DFT results

DFT-r2SCAN gives orthorhombic ZrTaFe (space group Imma) a states at the Fermi level per eV per atom of its element (Zr 4d) of 0.60, a states at the Fermi level per eV per atom of its element (Ta 5d) of 0.48 and a states at the Fermi level per eV per atom of its element (Fe 3d) of 0.43.
DFT-r2SCAN gives Zr6RuZn (space group I4/mmm) a mean Bader charge (Zr) of 0.54 e, a mean Bader charge (Ru) of -1.97 e and a mean Bader charge (Zn) of -1.00 e.
DFT-r2SCAN predicts that tetragonal YAuGa$_3$ (space group I4mm) (remark: metallic, and in good metals electrons carry most of the heat) has a bulk over shear modulus of 2.48, a longitudinal sound speed of 4.18 km/s, a transverse sound speed of 2.14 km/s, a mean sound speed of 2.40 km/s, a Debye temperature of 267 K and a minimum lattice thermal conductivity of 0.66 W/(m K).
DFT-r2SCAN gives Pt2NiIn (space group P4/mmm) an electrons per atom (filled shells, Pt 5d) of 9.0, a band centre from the Fermi level (filled shells, Pt 5d) of -3.36 eV, an electrons per atom (filled shells, Ni 3d) of 8.8, a band centre from the Fermi level (filled shells, Ni 3d) of -1.59 eV, an electrons per atom (filled shells, In 5s) of 1.2 and a band centre from the Fermi level (filled shells, In 5s) of -6.59 eV.
DFT-r2SCAN predicts that monoclinic CuAu$_6$Zn$_2$ (space group C2/m) has a quadrupole coupling size (Zn) of 2.82 MHz and a highest NQR line (Zn) of 0.822 MHz.
r2SCAN+rVV10 predicts that rhombohedral Ba$_4$ZrSe$_6$ (space group R$\bar{3}$c) has a hole mass (in the ab plane) of 2.1 m_e and a hole mass (along c) of 2.0 m_e.
r2SCAN+rVV10 predicts that rhombohedral Au$_2$BiSb$_3$ (space group R$\bar{3}$) has a states at the Fermi level of 0.39 per eV per atom.
DFT-r2SCAN predicts that K3EuV2O8 (space group P21/m) has a nearest neighbours (V–O) of 1.67 Å, a nearest neighbours (Eu–O) of 2.31 Å and a nearest neighbours (K–O) of 2.55 Å.
DFT-r2SCAN predicts that monoclinic Ca$_2$SnMoO$_6$ (space group P2$_1$/c) has an elastic constant (C11) of 255 GPa, an elastic constant (C12) of 143 GPa, an elastic constant (C13) of 103 GPa, an elastic constant (C22) of 297 GPa, an elastic constant (C23) of 108 GPa and an elastic constant (C33) of 301 GPa.
DFT-HSE06 predicts that triclinic CuC$_5$NH$_3$I$_4$ (space group P$\bar{1}$) has a calculated least direct gap of 2.08 eV, a calculated band gap with spin-orbit coupling of 1.93 eV and a calculated least direct gap with spin-orbit coupling of 2.02 eV.
DFT-r2SCAN predicts that tetragonal FePd$_6$Ga (space group P4/mmm) has a nearest neighbours (Fe–Pd) of 2.72 Å, a nearest neighbours (Pd–Pd) of 2.72 Å and a nearest neighbours (Pd–Ga) of 2.75 Å.
DFT-r2SCAN predicts that orthorhombic Tm$_2$NpN$_4$ (space group Pbam) has a sizes of spin moments without 4f moments (with spin-orbit coupling, Np) of 0.96 μB.